Compound  Symmetry  Case  Method  Remark  Result
orthorhombic La2Ti2O7  Cmc2_1  Nb_{Ti} center (site 2 of 2), 1 in every 8 substituted  AM05  doubtful  net spin magnetic moment per cell 0.435 μ_B; maximum local spin moment 0.083 μ_B
Sn3Ge3N8  R-3m  neutral N_{i} center, 28 atoms per supercell  rSCAN  doubtful  net spin magnetic moment per cell 0.361 μ_B; maximum local spin moment 0.129 μ_B
BiSb3Se2Te4  Cm  neutral Sb_{Se} center (6-fold site), 30 atoms per supercell  PBE+D3  doubtful  net spin magnetic moment per cell 0.000 μ_B; maximum local spin moment 0.000 μ_B
Al2TaNbO8  Pnc2  W_{Ta} center, 1 in every 4 substituted  r2SCAN+D3(BJ)  -  net spin magnetic moment per cell 1 μ_B